Simulation summary

crystal; symmetry; system; functional; remark; result
Na2Mn3RuO8; P63mc; -; DFT (r2SCAN); -; net magnetization 1.07 Bohr magnetons per atom
LiCoF4; P21/c; -; DFT (PBE); not the ground state; minimum optical phonon frequency ω_min at the Γ point (imaginary modes negative) 60.14 cm-1
InSc2N3; P-3m1; -0.8% biaxial strain in the (0001) plane; DFT (PBE); -; calculated minimum direct energy gap 2.065 eV
MnFePd3Ni3; P-4m2; +1% uniaxial strain along [110], other dimensions held; DFT-LDA; -; net magnetization 1.18 Bohr magnetons per atom
GeScInSe4; I-4m2; -; DFT (PBEsol); -; V/N 23.4 A^3/atom
ZrWO4; Pc; -; RPBE; -; near-Fermi-level density of states (DOS, window half-width ≈ 0.4 eV) 0.381 states/eV per atom
Ge5SiN8; I-4; -; DFT (PBE); -; m_e* 0.26 m0
TiMoCN; R3m; -; PW91; -; "near-Fermi-level density of states (DOS, window half-width ≈ 0.2 eV) 0.393 states/eV per atom; mean Fermi velocity ⟨v_F⟩ 5.148 10⁵ m/s"
Ta4Nb2N3; Cm; -1% biaxial strain in the (001) plane; DFT (r2SCAN); -; "near-Fermi-level density of states (DOS, window half-width ≈ 0.2 eV) 0.340 states/eV per atom; direction-averaged in-plane stress σ_ip (positive for tension) -4.526 GPa"
GeAsSe; -; nanosheet; DFT (r2SCAN); -; VBM depth below vacuum 5.93 eV
NbReB4; P-6m2; -; SevenNet-l3i5 (machine-learned potential); -; heat of formation -0.33 eV atom⁻¹
spinel CoNi2S4; Fd-3m; at 12 GPa; DFT (PBEsol); -; near-Fermi-level density of states (DOS, window half-width ≈ 0.4 eV) 0.441 states/eV per atom
W2Se3S; -; nanosheet; GFN1-xTB (tight binding); -; m_e* 0.46 m0
Ag5InPO6; P312; on the lattice of Ag5InAsO6; DFT-LDA; -; near-Fermi-level density of states (DOS, window half-width ≈ 0.4 eV) 0.159 states/eV per atom
HfTaC2; P4/mmm; -; PET-OMat-S (machine-learned potential); -; heat of formation -0.85 eV atom⁻¹
InGa4N5; I-4; -; DFT (r2SCAN); -; m_e* 0.14 m0